DFT results

Compound & System & Functional & Remark & Result \\
\hline
gas-phase reaction CHCCHO → CHCCO + H & - & PBE0-D3(BJ) & - & molar reaction enthalpy at 298 K 342.4 kJ mol⁻¹; ΔrS at 298 K, 1 bar 114 J/(mol K) \\
silyl-transfer reaction Ni(CH$_2$CHCH$_2$)$_2$ + Si$_2$H$_6$ → Ni(CH$_2$CHCH$_2$)(SiH$_3$) + SiH$_3$CH$_2$CHCH$_2$ in the gas phase & - & ωB97M-V//ωB97X-D3(BJ) & not checked against measurements & ΔH of reaction at 298 K 90.9 kJ mol⁻¹; free enthalpy of reaction Δ$_r$G at 100 °C and 1 bar 70.6 kJ mol⁻¹; free enthalpy of reaction Δ$_r$G at 200 °C and 1 bar 65.7 kJ mol⁻¹; free enthalpy of reaction Δ$_r$G at 300 °C and 1 bar 61.0 kJ mol⁻¹; free enthalpy of reaction Δ$_r$G at 400 °C and 1 bar 56.4 kJ mol⁻¹ \\
gas-phase reaction Ti(N(CH3)2)4 → Ti(N(CH3)2)3 + N(CH3)2 & - & ωB97M(2)//PBE0-D3(BJ) & not checked against measurements & molar reaction enthalpy at 298 K 342.7 kJ mol⁻¹ \\
gas-phase reaction SbH2(NHMe) → SbH3 + HN=CH2 & - & CCSD(T)//PBE0-D3(BJ) & not checked against measurements & enthalpy change of the reaction at 298 K 81.9 kJ mol⁻¹ \\
gas-phase reaction cyclo[C(CCH)CHCHCHCHCH] → cyclo[C(CCH)CHCCHCHCH] + H & - & r²SCAN-D4//PBE0-D3(BJ) & - & molar reaction enthalpy at 298 K 448.7 kJ mol⁻¹ \\
gas-phase reaction Si(OMe)4 → SiH(OMe)3 + HCHO & - & r²SCAN-D4//PBE0-D3(BJ) & not checked against measurements & enthalpy change of the reaction at 298 K 212.8 kJ mol⁻¹ \\
metathesis reaction WF$_6$ + TiCl$_4$ → WClF$_5$ + TiCl$_3$F in the gas phase & - & CCSD(T)//ωB97X-D3(BJ) & not checked against measurements & ΔH of reaction at 298 K 21.6 kJ mol⁻¹ \\
gas-phase reaction La(NEt2)3 → La(NHEt)(NEt2)2 + C2H4 & - & ωB97M-V//PBE0-D3(BJ) & not checked against measurements & enthalpy change of the reaction at 298 K 81.8 kJ mol⁻¹; Δ$_r$G (298 K, 1 bar) 29 kJ mol⁻¹; Δ$_r$G (500 K, 1 bar) -8 kJ mol⁻¹; Δ$_r$G (700 K, 1 bar) -45 kJ mol⁻¹ \\
gas-phase reaction Mo(thd)3 + H2 → MoH(thd)2 + Hthd & thd: 2,2,6,6-tetramethyl-3,5-heptanedionato & PBE0-D3(BJ) & not checked against measurements & enthalpy change of the reaction at 298 K 186.9 kJ mol⁻¹; molar reaction entropy Δ_rS_m at 298 K and 1 bar 90 J/(mol K) \\
gas-phase reaction SiH3Me → SiHMe + H2 & - & ωB97M-V//PBE0-D3(BJ) & - & enthalpy change of the reaction at 298 K 233.0 kJ mol⁻¹; Δ$_r$G (298 K, 1 bar) 192 kJ mol⁻¹; Δ$_r$G (500 K, 1 bar) 164 kJ mol⁻¹; Δ$_r$G (700 K, 1 bar) 136 kJ mol⁻¹ \\
the gas-phase reaction SEt2 → SHEt + C2H4 & - & r²SCAN-D4//PBE0-D3(BJ) & not checked against measurements & enthalpy change of the reaction at 298 K 97.9 kJ mol⁻¹ \\
the gas-phase reaction RuCp2 + SiH(OSiH3)3 → RuHCp + Si(OSiH3)3(cyclo[CHCHCHCHCH]) & second reactant: a molecular model of a hydride; surface modeled: silica & ωB97M-V//ωB97X-D3(BJ) & not checked against measurements & ΔH of reaction at 298 K 328.4 kJ mol⁻¹; free enthalpy of reaction Δ$_r$G at 100 °C and 1 bar 311.4 kJ mol⁻¹; free enthalpy of reaction Δ$_r$G at 200 °C and 1 bar 307.0 kJ mol⁻¹; free enthalpy of reaction Δ$_r$G at 300 °C and 1 bar 302.5 kJ mol⁻¹; free enthalpy of reaction Δ$_r$G at 400 °C and 1 bar 297.9 kJ mol⁻¹ \\
gas-phase reaction SiH3Cl + H2O → SiH3(OH) + HCl & - & ωB97M-V//PBE0-D3(BJ) & - & enthalpy change of the reaction at 298 K 5.6 kJ mol⁻¹; Δ$_r$G (298 K, 1 bar) 4 kJ mol⁻¹; Δ$_r$G (500 K, 1 bar) 3 kJ mol⁻¹; Δ$_r$G (700 K, 1 bar) 2 kJ mol⁻¹ \\
gas-phase reaction TeH(NEtMe) → TeH(NHMe) + C2H4 & - & r²SCAN-D4//PBE0-D3(BJ) & not checked against measurements & enthalpy change of the reaction at 298 K 85.8 kJ mol⁻¹ \\
gas-phase reaction AlBr2I → AlBr2 + I & - & rev-vdW-DF2//PBE0-D3(BJ) & not checked against measurements & molar reaction enthalpy at 298 K 305.7 kJ mol⁻¹ \\
gas-phase reaction SiFI3 → SiFI2 + I & - & ωB97M-V//PBE0-D3(BJ) in PySCF & - & molar reaction enthalpy at 298 K 281.9 kJ mol⁻¹ \\
the gas-phase reaction Ti(NMe2)3(O2CH) → TiH(NMe2)3 + CO2 & - & ωB97M(2)//PBE0-D3(BJ) & not checked against measurements & enthalpy change of the reaction at 298 K 161.0 kJ mol⁻¹ \\
gas-phase reaction InMe2(NEt2) → InHMe2 + EtN=CHMe & - & r²SCAN-D4//PBE0-D3(BJ) & not checked against measurements & enthalpy change of the reaction at 298 K 91.0 kJ mol⁻¹ \\
gas-phase reaction of Rh(CH$_2$CHCH$_2$)$_3$ with (CH$_3$)$_3$CNH$_2$ to form Rh((CH$_3$)$_3$CNH)(CH$_2$CHCH$_2$)$_2$ by proton transfer and CH$_3$CHCH$_2$ elimination & - & PW6B95-D3(BJ)//ωB97X-D3(BJ) & the same calculation in ωB97M-V missed its lab check on transition metals' reaction enthalpies & ΔH of reaction at 298 K 77.9 kJ mol⁻¹ \\
the gas-phase reaction Ru(EtCp)2 + H2 → Ru(EtCp)H + EtCpH & - & r²SCAN-D4//PBE0-D3(BJ) & not checked against measurements & enthalpy change of the reaction at 298 K 353.2 kJ mol⁻¹ \\
gas-phase reaction SiBrCl3 → SiBrCl2 + Cl & - & optB88-vdW//PBE0-D3(BJ) & not checked against measurements & molar reaction enthalpy at 298 K 423.4 kJ mol⁻¹ \\
metathesis reaction CuI + Al(CH$_3$)$_3$ → Cu(CH$_3$) + Al(CH$_3$)$_2$I in the gas phase & - & r²SCAN-D4//ωB97X-D3(BJ) & not checked against measurements & ΔH of reaction at 298 K 9.5 kJ mol⁻¹ \\
metathesis reaction WCl$_5$ + Si$_2$H$_6$ → WHCl$_4$ + SiH$_3$SiH$_2$Cl in the gas phase & - & ωB97M-V//ωB97X-D3(BJ) & not checked against measurements; strong spin-orbit coupling is left out & ΔH of reaction at 298 K -6.9 kJ mol⁻¹; free enthalpy of reaction Δ$_r$G at 100 °C and 1 bar -20.5 kJ mol⁻¹; free enthalpy of reaction Δ$_r$G at 200 °C and 1 bar -23.9 kJ mol⁻¹; free enthalpy of reaction Δ$_r$G at 300 °C and 1 bar -27.2 kJ mol⁻¹; free enthalpy of reaction Δ$_r$G at 400 °C and 1 bar -30.5 kJ mol⁻¹ \\
gas-phase reaction PtO2 → Pt + O2 & - & ωB97M-V//PBE0-D3(BJ) & not checked against measurements; unsure, as CCSD(T) disagrees; spin-orbit coupling is treated only roughly; a ground state's spin is unsure & molar reaction enthalpy at 298 K 229.8 kJ mol⁻¹ \\